Computed values

When a Ga vacancy near the SiO2 interface on both polar faces of GaN (3.9 Å into the GaN from interface 2 (N-face (000-1) GaN against SiO2), site bonded to 4 N) is calculated with TASK (remark: one site in one model; a metastable level in HSE06; the defect moves or rebonds away from this site; the same calculation in HSE06 missed its lab check), the ε(+1/0) − E_VBM, GaN is 0.06 eV.

We ran HSE06 on oxygen vacancy near the Al2SiO5/GaN(0001) interface (5.0 Å into a-Al2SiO5 from interface 1, Ga-face GaN(0001)/a-Al2SiO5, site bonded to 2 Al and 1 Si) (remark: one site in one model; not converged with the cell's size; a lower structure may be missing; this method missed its lab check) and found that its U_eff = E(q+1) + E(q−1) − 2E(q) at q = +1 is -1.38 eV.

When a TiO2/ZrO2 superlattice (anatase structure, (100) orientation) (alternating 2 and 2 cation layers, stress-free, space group P2/c) is calculated with r2SCAN+rVV10 (remark: not checked against measurements), the effective coordination number (ECN) of zirconium is 5.9, the max. Zr displacement from ideal site is 0.06 Å and the max. O displacement from ideal site is 0.12 Å.

We ran LC-ωPBE-D3(BJ)/SMD//B3LYP-D4 on the cleavage of the Hf–O bond by HF in water for the Hf(OH)3-OHf(OH)3 cluster model of HfO2 (microsolvated with 1 extra explicit H₂O, c(etchant) = 1 mol L⁻¹, new group adds to the metal first) (remark: this method missed its lab check; the change with temperature is unreliable; the metal has fewer neighbors than in many solids, so may react far more easily than its film; the metal may hold too few waters; ωB97M-V's barriers on metals are below measured ones; forms with a further bridge, which can be much lower, were left out) and found that its log10 of the per-bond transition state theory rate in s⁻¹ at 80 °C in 1 M etchant is 2.9.

When a free-standing 2.99 nm thick (0001) film of Ru (space group P63/mmc) (14 atomic layers, with 7.9 F atoms/nm² adsorbed in an ordered layer on the top face, 300 K, current along [11-20]) is calculated with PBEsol on rescaled r2SCAN geometries (remark: not checked against measurements), the conductance per unit width in the ballistic limit is 52.2 G₀/nm, the ballistic conductance per unit cross-sectional area is 1.36 ×10¹⁵ S/m², the ballistic conductance per unit area relative to bulk is 0.927, the conductivity relative to bulk at the same constant relaxation time is 0.749 and the ballistic conductance normalised by that of the bare film for the same transport direction is 0.901.

When the reaction SiH4(g) + Cl* → SiH3* + HCl(g) (exchange with a surface group; the two bonds swap partners) at a surface Ge atom on Cl-covered Ge(110) (1.36 nm² supercell) is calculated with rev-vdW-DF2//r2SCAN+rVV10 (remark: not checked against measurements; includes the strain of a crowded layer), the activation barrier from the adsorbed state is 2.38 eV, the saddle-point energy relative to the separated reactants is 2.11 eV and the overall energy barrier including desorption (largest rise from any state to a later one) is 2.38 eV.

We ran r2SCAN+rVV10 on polar o-phase (Pca21) Hf0.5Zr0.5O2(001) with HfN(110) top and bottom contacts shorted together (ordered alloy, 8 cation layers thick, HfN (NaCl structure) strained to the film's in-plane lattice, single-domain state, abrupt interfaces, polarization zero at cubic fluorite) (remark: not checked against measurements; the electrode is strained by up to 5.1%) and found that its out-of-plane zero-field polarization of the structure at the film center, relative to cubic fluorite is 50.5 μC cm⁻², its electric displacement D at the film center is 49.0 μC cm⁻² and its out-of-plane strain εzz in the middle of the film (vs. bulk at the same in-plane lattice constants) is 0.2 %.

We ran r2SCAN on HSE06 geometries on Mg on Hf's site next to a vacancy of O in HfZrO4 (space group Pc) (polar orthorhombic phase, Hf and Zr in alternate (001) planes, charge -1, spin 1/2, on the O site with 2 Hf and 1 Zr at a mean 2.11 Å, about C1 symmetry, nucleus: O with 2 Hf at 2.09 to 2.33 Å and 2 Zr at 2.16 to 2.23 Å, 2.23 Å from the atom with the most spin) (remark: in a test radical the isotropic part was over 25% off the all-electron value) and found that its ¹⁷O A_iso is -16.4 MHz and its anisotropic ¹⁷O hyperfine coupling constant b (A∥ = a + 2b) is -4.57 MHz.

When diffusion of the interstitial O in bulk B20 CoSi is calculated with PBEsol (remark: the same calculation in r2SCAN missed its lab check; not relaxed in its magnetic state), the energy barrier for migration is 0.97 eV.

When an ordered monolayer of the carboxylic acid C9H18O2 (R-COOH → RCOO* + H*, R = octyl, H* on a surface anion) on bare rutile SnO2(110) (3.11 molecules per nm², 2 per cell) is calculated with BEEF-vdW on rev-vdW-DF2 geometries (remark: this kind of calculation missed its lab check; sensitive to the slab's thickness; such changes were mostly too negative), the coating-induced work function change Δφ from the vacuum level shift under flat-band conditions is -1.70 eV.

When gaseous MnCp(CO)(PF3)⁺ (quartet, cation of: carbonyl(cyclopentadienyl)(trifluorophosphine)manganese) is calculated with B2GP-PLYP-D3(BJ)//ωB97X-D3(BJ) (remark: a ground state's spin is unsure), the ΔE_elec(sextet − quartet) is 0.12 eV.

When one impact of a neutral 5 eV O atom on rearranged form of amorphous Si3N4 with F and NH (incident along the normal, on a line that passes 1.77 Å from H 0.7 Å above the top and 1.30 Å from N at the top, slab at 0 K, depths below the host's highest atom, negative above it) is calculated with r2SCAN molecular dynamics (remark: the total energy wasn't well conserved; one trajectory, not a mean; a learned potential made the glass), the PE gain (t = 1.2 fs) is -0.06 eV, the PE gain (t = 9.2 fs) is -0.15 eV, the PE gain (t = 17.2 fs) is -0.03 eV, the PE gain (t = 25.3 fs) is 0.14 eV, the PE gain (t = 33.5 fs) is -0.37 eV and the PE gain (t = 41.9 fs) is 1.36 eV.

When a single B adatom on the Ag(100) surface is calculated with r2SCAN+rVV10 (remark: this method missed its lab check on barriers; the saddle lies beneath the surface), the minimum activation energy for surface diffusion by hopping is 1.021 eV.

We ran PBEsol on r2SCAN geometries on vacancy-mediated iron diffusion in orthorhombic zirconium disilicide (ZrSi2) (space group Cmcm) (replacing Zr, paired with a vacancy on the Zr sublattice, axis lengths c < a < b) (remark: not checked against measurements; activation energies built on it missed their lab check) and found that its Em along [100] is 3.69 eV, its upper-bound migration barrier for diffusion in the (010) plane is 3.83 eV, its upper-bound activation energy for migration in three dimensions is 5.21 eV and its highest saddle-point energy for solute jumps, relative to the most stable solute–vacancy pair is 2.63 eV.

When NiSi2 (space group Fm-3m) (fluorite-type structure, in shear on (001) along [110], other stresses relaxed) is calculated with r2SCAN, the volume strain εV under 21% applied shear strain is 2.2 %, the volume strain εV under 24.5% applied shear strain is 2.9 % and the volume strain εV under 28% applied shear strain is 3.7 %.

When a C atom (bonded to H, 2 C and Sc; C-C 1.42 to 1.43 Å, C-Sc 2.44 Å) of intact adsorbed Sc(MeCp)3 on hydroxylated α-cristobalite SiO2(101) (single silanols, 4.9 OH/nm²) (θ = 0.61 nm⁻²) is calculated with PBEsol ΔSCF on r2SCAN+rVV10 geometries (remark: its lab check passed, but had no case like this; partly dissociated, with a bond stretched by over 18%), the C 1s binding energy (referenced to the vacuum level of the adsorbate-free surface, calibrated to one measured line) is 288.44 eV.

We ran B2GP-PLYP-D3(BJ)//ωB97X-D3(BJ) on the gas-phase dissociation LaCp2H → LaCp2 + H (remark: not checked against measurements) and found that its bond strength (BDE, 0 K) is 2.83 eV.

When the reaction TiCl4* + SiH3* → TiCl3* + SiH3Cl* on Si/Ti-terminated C54-TiSi2(131) (axes a < b < c) is calculated with harmonic transition-state theory on optB88-vdW//rev-vdW-DF2 (remark: the same calculation in rev-vdW-DF2 missed its lab check on barriers; the saddle has no imaginary mode on a rigid slab; the barrier may be too low, as DFT didn't follow the whole path), the log10 of the forward rate constant in s⁻¹ at 200 °C, per site at unit coverages is -0.6, the log10 of the forward rate constant in s⁻¹ at 300 °C, per site at unit coverages is 1.8, the log10 of the forward rate constant in s⁻¹ at 400 °C, per site at unit coverages is 3.4 and the log10 of the site-normalized backward rate constant in s⁻¹ at unit coverages, 300 °C is 0.9.

We ran optB88-vdW//rev-vdW-DF2 on the reaction C2* → 2 C* on Al/Co-terminated CoAl(110) precovered with 14.3 Al per nm² (supercell area of 0.91 nm²) (remark: the same calculation in rev-vdW-DF2 missed its lab check on clean surfaces' barriers; an adsorbed state may be short-lived; the barrier may be too high, as the path starts above the reactants' lowest state; the surface itself rearranges) and found that its energy barrier for the surface reaction from the adsorbed initial state is 0.90 eV.

We ran HSE06 on the (Mn_Ga + O_N) complex in gallium nitride (GaN) (charge 0, spin 5/2, about Cs symmetry, nucleus: Ga with 4 N at 1.91 to 1.97 Å, 3.19 Å from the atom with the most spin, mean of 2 alike) and found that its ⁶⁹Ga quadrupolar coupling constant CQ is -8.47 MHz, its EFG asymmetry (Vxx − Vyy)/Vzz is 0.58, its Voronoi spin population of the atom is 0.007 electrons, its s-projected spin magnetization within the atom's PAW sphere is 0.002 electrons, its p contribution to the site's PAW-sphere spin magnetisation is 0.003 electrons and its Nd↑ − Nd↓ in the atom's PAW sphere is 0.002 electrons.

We ran PBEsol on cubic tantalum carbide (TaC) (space group Fm-3m) (under (110)[1-10] shear, all other stress components relaxed) (remark: past the first instability in r2SCAN) and found that its true shear stress at a shear strain of 10.5% is 30.6 GPa, its true shear stress at a shear strain of 14% is 36.8 GPa, its true shear stress at a shear strain of 17.5% is 40.3 GPa, its true shear stress at a shear strain of 21% is 40.7 GPa, its true shear stress at a shear strain of 22.8% is 40.0 GPa and its true shear stress at a shear strain of 24.5% is 38.9 GPa.

When adsorbed MoI4 on the silicon-terminated (110) surface of Mo3Si already bearing 3.7 N(CH3)2 per square nanometer (supercell area of 1.35 nm²) is calculated with RPBE//rev-vdW-DF2 (remark: the same calculation in rev-vdW-DF2 missed its lab check on clean surfaces; the layer rearranges into a higher form than its reference, and a lower one may exist; the search may have missed a lower arrangement of the layer), the surface binding energy of the adsorbate, Eb (negative if bound) is 1.66 eV.

We ran r2SCAN with a full core hole on an O atom (of a hydroxyl; neighbours In at 2.14 Å (which has 6 O), In at 2.25 Å (6 O), In at 2.30 Å (6 O); H at 0.989 Å; 0.99 Å from the defect) at interstitial H (charge +1; as a hydroxyl; nearest metals In at 2.4 Å, In at 2.6 Å, In at 2.7 Å, In at 2.8 Å and In at 3.1 Å) in amorphous phase of In-Ga-Zn-O with 10:1:1 cation stoichiometry (convolved with a 1 eV broadening function, energies calibrated on the observed peak of ZnO) (remark: such values missed their lab check; a learned potential made the glass) and found that its rising-edge energy at 0.25 Mb in the O K-edge absorption spectrum is 533.38 eV, its O K-edge XAS intensity-weighted average energy (IWAE, 528–548 eV) is 539.42 eV, its location of the 1st of 3 maxima in the O K-edge absorption cross-section is 536.4 eV, its energy position of oxygen K-edge XANES peak 2 of 3 is 538.6 eV and its E_peak (O K-edge absorption, peak 3 of 3) is 540.7 eV.

We ran LAK on r2SCAN geometries on a Ga atom (bonded to 4 O; 2.26 Å from the defect) at interstitial H (charge -1; as H on metal; nearest metals Ga at 1.6 Å, Ga at 2.3 Å, Ga at 2.5 Å, Ga at 2.7 Å and Ga at 3.0 Å) in amorphous phase of In-Ga-Zn-O with 2:3:1 cation stoichiometry (remark: such values missed their lab check; a learned potential made the glass; usually not the lowest form at this charge; the sign means little, as η is near 1) and found that its gallium-71 quadrupolar coupling C_Q is -10.0 MHz.